Simulation summary

## anti-NiAs-type niobium nitride, (101̄0) surface plane, film thickness 10.2 Å
PBEsol results
work function: 3.76 eV
experimental value: NbN (phase not stated): work function = 3.92 eV